r²SCAN predicts that ScPtGe (#186) has a plasma frequency ω_p of 4.84 eV, a r.m.s. Fermi speed of 5.55 ×10⁵ m/s, a ρ_0 × λ of 12.9 ×10⁻¹⁶ Ω m², a smallest principal plasma frequency of 4.79 eV, a largest intraband plasma frequency of 4.87 eV and a ρλ product along the best axis of 12.4 ×10⁻¹⁶ Ω m². r²SCAN predicts that Ca3Cu2Zn (#123) has a mean Bader effective charge Q_B of Ca of 1.29 e, a mean Bader effective charge Q_B of Cu of -1.31 e and a mean Bader effective charge Q_B of Zn of -1.23 e. r²SCAN gives calcite-type CdCO3 a mean Bader effective charge Q_B of Cd of 1.45 e, a mean Bader effective charge Q_B of C of 2.37 e and a mean Bader effective charge Q_B of O of -1.27 e. r²SCAN predicts that Ti2PdPtCu2In2 (P-4m2) has a volume-specific absorption cross-section σ_abs/V of a small sphere in H₂O (400–700 nm) of 12 μm²/μm³ and a volume-specific absorption cross-section σ_abs/V of a small sphere in H₂O (700–1350 nm) of 5.2 μm²/μm³.